compound & symmetry & system & method & remark & result \\
\hline
ordered Mg$_{0.5}$Zn$_{0.5}$S & Pmc2$_{1}$ & - & PBEsol+D3(BJ) & doubtful: it includes the strain energy of another functional's geometry & relative energy E$_{rel}$ (reference: R3m structure) -8.82 meV per atom \\
aluminum monotelluride & R$\bar{3}$m & started as C2/m & PBEsol+D3(BJ) & doubtful: it includes the strain energy of another functional's geometry & relative energy E$_{rel}$ (reference: R3m structure) 4.19 meV per atom \\
ε-InSe & P-6m2 & - & rVV10 & - & relative energy E$_{rel}$ (reference: R3m structure) 0.49 meV per atom \\
ZnPtSr$_{2}$ & Amm2 & - & PBEsol & - & relative energy E$_{rel}$ (reference: R3m structure) 16.76 meV per atom; Hill-averaged Poisson ratio 0.284; polycrystalline longitudinal sound velocity 3.121 km/s; speed of sound (shear waves, polycrystal) 1.714 km/s; Debye temperature from elastic constants 188.3 K \\